Simulation summary

When the 99Ru Mössbauer resonance in tetragonal Ca2La2Ru intermetallic (P4/mmm) is calculated with r²SCAN, the Ru isomer shift relative to Ru metal is 0.02 mm/s, the Ru Mössbauer quadrupole coupling constant e²qQ is -0.84 mm/s, the Ru-site Vzz is -10.8 ×10²¹ V/m² and the EFG asymmetry parameter η at the Ru site is 0.00.

We ran r2SCAN+rVV10 on hexagonal Ba2PdAuBi2 intermetallic (P-6m2) (remark: metallic, and in good metals electrons carry most of the heat) and found that its Pugh's ratio B/G is 2.22, its P-wave velocity VP is 3.02 km s⁻¹, its vt is 1.60 km s⁻¹, its average speed of sound is 1.79 km s⁻¹, its characteristic Debye temperature Θ is 168 K and its minimal lattice thermal conductivity (k_min) is 0.34 W/(m·K).

We ran r²SCAN on orthorhombic Cu3Ag intermetallic (Pmmm) and found that its average Cu Bader charge is 0.04 e and its average Ag Bader charge is -0.13 e.

When monoclinic Tl2ZrBr4Cl2 (C2/m) is calculated with r2SCAN+rVV10, the splitting of the top two valence bands is 0.00 eV.

When orthorhombic NiCu3 intermetallic (Cmmm) is calculated with r²SCAN, the Drude plasma frequency is 5.93 eV, the rms Fermi velocity ⟨v_F²⟩^(1/2) is 5.70 ×10⁵ m/s, the resistivity–mean free path product (ρλ) is 8.31 ×10⁻¹⁶ Ω m², the minimum plasma frequency is 5.74 eV, the ħω_p (max) is 6.06 eV and the figure of merit ρλ along the optimal transport axis is 7.61 ×10⁻¹⁶ Ω m².

When InSb2S4I (C2/m) is calculated with r2SCAN+rVV10, the In-site Vzz is -4.12 ×10²¹ V/m², the EFG asymmetry parameter η at the In site is 0.65, the In quadrupolar coupling constant CQ (absolute value) is 76.8 MHz, the position of the highest-frequency peak in the indium NQR spectrum is 12.4 MHz, the Sb-site Vzz is -14.5 ×10²¹ V/m² and the EFG asymmetry parameter η at the Sb site is 0.49.

When rhombohedral Cs2RaZn3F12 (cesium radium zinc fluoride) (R-3m) is calculated with r²SCAN, the μ_0M_s is 0.078 T and the electron spin polarisation at εF is -100 %.

We ran r2SCAN+rVV10 on C10H28ClN5O11S (C2) and found that its bulk elastic modulus is 21 GPa.